DFT results

compound & symmetry & system & observed & theory & remark & result \\
\hline
CsSb2Te2Y3 & R-3m & - & - & r²SCAN+rVV10 & - & net spin moment 0.0 μB per atom \\
NaSc6OsI12 & R-3 & - & - & r²SCAN & - & shear modulus μ 11 GPa; elastic modulus (E) 28 GPa \\
PdIn14Ge6S28 & P-1 & (011) surface & - & r²SCAN & may be polar & surface energy γ 0.2 J m⁻² \\
HfNi2Pt & P4/mmm & neutral Ni vacancy & - & r²SCAN & - & net magnetic moment of the vacancy supercell relative to the pristine supercell 0.00 μ_B \\
FMoO27S4Te7 & P1 & - & - & r²SCAN+rVV10 & - & density ρ 4.52 g/cm^3; energy above the lowest-energy combination of other phases 42 meV atom⁻¹; E_coh per atom 4.17 eV per atom \\
γ-InSe & R3m & - & band gap 1.32 eV (rhombohedral, indirect) & HSE06 with spin-orbit coupling & - & computed band gap 1.2 eV \\
Zr4Ta9C11 & P-1 & - & - & r²SCAN & - & heat of formation -0.8 eV per atom \\
KAl7Si2F30 & C2/c & - & - & r²SCAN & - & computed band gap 8.0 eV \\
Li4Sr4Sb3As & Pm & (102) surface & - & r²SCAN+rVV10 & may be polar & surface energy γ 0.8 J m⁻² \\
As2Ge2Ir4KNi2Si2Sr2 & I4/mmm & - & - & r²SCAN & - & weighted surface energy of the Wulff shape 0.68 J m⁻²; fraction of the Wulff shape covered by the predominant {hkl} family 59 %; particle flatness (Wulff model) 3.23; elongation of the Wulff shape 1; particle sphericity from the Wulff construction 0.73; E_form (5 nm NP) -0.536 eV per atom \\
Ni3MnO4 (nickel manganese oxide) & Pm-3m & - & - & r²SCAN+U & - & net spin moment 0.0 μB per atom \\
K2O3Si & Cmcm & - & - & a learned potential, on slabs that it relaxed and DFT didn't & - & weighted surface energy ⟨γ⟩ from the Wulff construction (slabs optimised with an ML potential, not with DFT) 0.55 J m⁻²; fractional contribution of the dominant facet family to the Wulff surface area, using MLFF-relaxed rather than DFT-relaxed slabs 43 %; flatness of the Wulff polyhedron based on surface slabs relaxed only with a machine-learned force field 1.85; elongation of the equilibrium crystal shape from slabs relaxed with a machine-learned potential rather than DFT 1.4; sphericity Ψ of the Wulff construction from slabs optimized with a machine-learned interatomic potential and not with DFT 0.83 \\